Computed values

PBE run on Ti2PbSrO6 [P4mm] finished: elastic Debye temperature = 369.4 K
HSE06 run on SnGeO4 [Cmmm] finished: theoretical band gap = 2.36 eV
revPBE+D3(BJ) run on Bi4S3Te3 [Immm] (remark: doubtful: it includes the strain energy of another functional's geometry) finished: formation energy = -0.11 eV per atom
SevenNet-0 (machine-learned potential) run on RhPtCoRu [P4mm] finished: shear modulus (Hill average) = 35.66 GPa, Young's modulus (Hill average) = 99.10 GPa, elastic constant C11 = 290.6 GPa, elastic constant C12 = 51.76 GPa, elastic constant C13 = 111.6 GPa, elastic constant C33 = 214.1 GPa